Computed values

According to r2SCAN+rVV10, PaSSe2 [P21/m] has a DOS at the Fermi level of 0.56 per eV per atom. At the r²SCAN level, RhAl2 [I4/mmm] shows a DOS at the Fermi level of 0.26 per eV per atom. According to r²SCAN, Be5Rh3 [Cmmm] has a DOS at the Fermi level of 0.12 per eV per atom. According to r2SCAN+rVV10, Au2Bi4Sr [Cmmm] has a DOS at the Fermi level of 0.37 per eV per atom. At the r²SCAN level, Cu2PtGa [P4/mmm] shows a DOS at the Fermi level of 0.42 per eV per atom. According to r²SCAN, Ge2La3Zn2 [Immm] has a DOS at the Fermi level of 0.43 per eV per atom. At the r²SCAN level, EuO8Os2Tl [C2/c] shows a DOS at the Fermi level of 0.38 per eV per atom. At the r²SCAN level, Pd6Pt3Cu [P21/m] shows a DOS at the Fermi level of 1.40 per eV per atom. At the r²SCAN level, CaCo4P2 [P42/mnm] shows a DOS at the Fermi level of 0.73 per eV per atom. According to r2SCAN+rVV10, Ag6AsCl12 [R-3] has a DOS at the Fermi level of 0.32 per eV per atom. According to r2SCAN+U, AgMn4O8 [C2/m] has a DOS at the Fermi level of 0.20 per eV per atom. At the r²SCAN level, NaLaCo4P4 [P4/mmm] shows a DOS at the Fermi level of 0.52 per eV per atom. At the r2SCAN+U level, brownmillerite-type AlCa2MnO5 shows a DOS at the Fermi level of 0.063 per eV per atom. According to r²SCAN, AlFe8Hf2Nb [R3m] has a DOS at the Fermi level of 0.55 per eV per atom. At the r²SCAN level, TiRh5Zn2 [I4/mmm] shows a DOS at the Fermi level of 0.47 per eV per atom. According to r2SCAN+rVV10, La2RhTe [R-3m] has a DOS at the Fermi level of 0.63 per eV per atom.